{"formula": "Zn2HgCd3Se6", "sg": "#156", "xc": "r2SCAN", "calculated HOMO-LUMO energy gap ΔE_HL [eV]": 0.607}
{"formula": "ordered In0.25Ga0.75Se", "sg": "#156", "case": "Pb substitutional on In (PbIn), 1 of 4 replaced", "xc": "PBE+D3(BJ)", "remark": "doubtful: the moment doesn't fit the electron count, so bands are partly filled on this k-mesh", "calculated HOMO-LUMO energy gap ΔE_HL [eV]": 0.000}
{"formula": "ordered In0.8Al0.2As", "sg": "#160", "case": "Cd substitutional on In (CdIn) (site 2 of 4), with 25% cadmium", "xc": "optB88-vdW", "calculated HOMO-LUMO energy gap ΔE_HL [eV]": 0.000}
{"formula": "InGa3AlAs5", "sg": "Imm2", "case": "Si substituting for As (site 5 of 5), 20% Si", "xc": "PBEsol", "calculated HOMO-LUMO energy gap ΔE_HL [eV]": 0.000}
{"formula": "BiSb3Te6", "sg": "#1", "case": "neutral vacancy on the Te sublattice (VTe) (site 4 of 6), simulation box of 30 atoms", "xc": "PBE+D3(BJ)", "calculated HOMO-LUMO energy gap ΔE_HL [eV]": 0.193}
{"formula": "ordered GeS0.5Te0.5", "sg": "#6", "case": "Sb substitutional on Te (SbTe), with 12.5% antimony", "xc": "PBE", "calculated HOMO-LUMO energy gap ΔE_HL [eV]": 0.000}
{"formula": "PdSeS", "sg": "P21/c", "case": "Sb substituting for S, 1 in 8", "xc": "PBE", "calculated HOMO-LUMO energy gap ΔE_HL [eV]": 0.000}
{"formula": "Ga2InSb3", "sg": "#1", "case": "neutral vacancy on the In sublattice (VIn) (site 2 of 2), simulation box of 24 atoms", "xc": "PBEsol", "calculated HOMO-LUMO energy gap ΔE_HL [eV]": 0.000}
{"formula": "ordered Sr0.75Ca0.25Si2", "sg": "#155", "xc": "BLYP", "calculated HOMO-LUMO energy gap ΔE_HL [eV]": 0.000}
{"formula": "ordered Ge0.375Si0.625", "sg": "#38", "case": "neutral vacancy on the Ge sublattice (VGe) (site 1 of 2), simulation box of 32 atoms", "xc": "rev-vdW-DF2", "calculated HOMO-LUMO energy gap ΔE_HL [eV]": 0.000}
{"formula": "ZrTi3O8", "sg": "P2", "case": "N substituting for O (site 3 of 4), 1 in 16", "xc": "B3LYP", "calculated HOMO-LUMO energy gap ΔE_HL [eV]": 2.603, "cell spin magnetic moment [μ_B]": 1, "max. atomic spin moment m_s [μ_B]": 0.619}
{"formula": "HfZrSnSe6", "sg": "P3m1", "case": "neutral Se vacancy (site 5 of 6), 36-atom cell", "xc": "PBE+D3(BJ)", "remark": "doubtful: the moment doesn't fit the electron count, so bands are partly filled on this k-mesh", "calculated HOMO-LUMO energy gap ΔE_HL [eV]": 0.000}
{"formula": "Zn2GeSiN4", "sg": "#7", "case": "neutral native Si interstitial (Si_{i}), simulation box of 32 atoms", "xc": "GLLB-SC", "calculated HOMO-LUMO energy gap ΔE_HL [eV]": 1.557}
{"formula": "FeKSe2", "sg": "#15", "case": "neutral vacancy on the Fe sublattice (VFe), simulation box of 32 atoms", "xc": "PBE", "calculated HOMO-LUMO energy gap ΔE_HL [eV]": 0.100}
{"formula": "ordered Ti0.5Hf0.5O2", "sg": "#216", "case": "Er substitutional on Hf (ErHf), 1 of 4 replaced", "xc": "r²SCANh", "calculated HOMO-LUMO energy gap ΔE_HL [eV]": 0.000, "cell spin magnetic moment [μ_B]": 2.063, "max. atomic spin moment m_s [μ_B]": 2.964}
{"formula": "TaCrO4", "sg": "#65", "case": "Sn substitutional on Ta (SnTa), 1-in-4 doping, with -3% equibiaxial strain parallel to (001), a {001} plane of the underlying tetragonal lattice", "xc": "PBE", "calculated HOMO-LUMO energy gap ΔE_HL [eV]": 0.000}
{"formula": "GeBi2Sb2Te7", "sg": "P-3m1", "case": "neutral Sb-on-Bi antisite, 36-atom cell", "xc": "PBEsol", "calculated HOMO-LUMO energy gap ΔE_HL [eV]": 0.186}
{"formula": "ordered Ge0.5Si0.5O2", "sg": "#7", "case": "neutral vacancy on the Si sublattice (VSi), simulation box of 24 atoms", "xc": "HSE06@PBE", "calculated HOMO-LUMO energy gap ΔE_HL [eV]": 2.606, "cell spin magnetic moment [μ_B]": 4, "max. atomic spin moment m_s [μ_B]": 0.591}
{"formula": "ordered Ta0.5Nb0.5P", "sg": "#44", "case": "neutral Ta on the Nb site (TaNb), simulation box of 36 atoms", "xc": "PBEsol", "calculated HOMO-LUMO energy gap ΔE_HL [eV]": 0.000}
{"formula": "2H-MoS2", "sg": "#194", "case": "neutral vacancy on the Mo sublattice (VMo), simulation box of 24 atoms", "xc": "HSE06", "remark": "doubtful: the moment doesn't fit the electron count, so bands are partly filled on this k-mesh", "calculated HOMO-LUMO energy gap ΔE_HL [eV]": 0.000, "cell spin magnetic moment [μ_B]": 1.5, "max. atomic spin moment m_s [μ_B]": 0.187}
{"formula": "GeSi5", "sg": "#36", "case": "P substitutional on Si (PSi) (site 1 of 5), 1 of 30 replaced", "xc": "LDA", "calculated HOMO-LUMO energy gap ΔE_HL [eV]": 0.000}
{"formula": "ordered CdSe0.5Te0.5", "sg": "#156", "xc": "LDA", "calculated HOMO-LUMO energy gap ΔE_HL [eV]": 0.065}
{"formula": "Cu2HgSnS4", "sg": "I-42m", "xc": "PBE", "calculated HOMO-LUMO energy gap ΔE_HL [eV]": 0.025}
{"formula": "SnGe3Si8", "sg": "P1", "case": "neutral O interstitial, 24-atom cell", "xc": "LDA", "calculated HOMO-LUMO energy gap ΔE_HL [eV]": 0.037}
{"formula": "Li4NF", "sg": "#88", "case": "neutral vacancy on the N sublattice (VN), simulation box of 24 atoms", "xc": "PBEsol", "calculated HOMO-LUMO energy gap ΔE_HL [eV]": 0.000}
{"formula": "α-NaS", "case": "Cl substitutional on S (ClS) (site 2 of 2), with 16.7% chlorine", "xc": "r2SCAN", "calculated HOMO-LUMO energy gap ΔE_HL [eV]": 0.000}
{"formula": "Cd2MgTe3", "sg": "#156", "case": "Sb substitutional on Te (SbTe) (next to 4 Cd), 1 of 12 replaced", "xc": "HSE06", "calculated HOMO-LUMO energy gap ΔE_HL [eV]": 0.000}
{"formula": "ordered Ge0.25Si0.75", "sg": "#10", "case": "neutral vacancy on the Si sublattice (VSi) (next to 4 Si), simulation box of 32 atoms", "xc": "PBE0", "remark": "doubtful: the step to a band edge, which was taken from another method's bands, may not hold here", "calculated HOMO-LUMO energy gap ΔE_HL [eV]": 0.000}
{"formula": "ZrTi2HfS8", "sg": "#10", "case": "As substitutional on S (AsS) (next to 2 Hf and 1 Ti), with 12.5% arsenic", "xc": "r2SCAN", "calculated HOMO-LUMO energy gap ΔE_HL [eV]": 0.000}
{"formula": "ordered Na1.5Li1.5Bi", "sg": "#187", "case": "Zn substitutional on Li (ZnLi) (9-fold site), with 16.7% zinc", "xc": "PBEsol", "calculated HOMO-LUMO energy gap ΔE_HL [eV]": 0.000}
{"formula": "LaSi2NbO8", "sg": "#119", "case": "In substitutional on Si (InSi) (site 2 of 2), 1 of 8 replaced", "xc": "PBEsol", "calculated HOMO-LUMO energy gap ΔE_HL [eV]": 0.000}
{"formula": "PtV6Si", "sg": "#200", "xc": "LDA", "calculated HOMO-LUMO energy gap ΔE_HL [eV]": 0.000}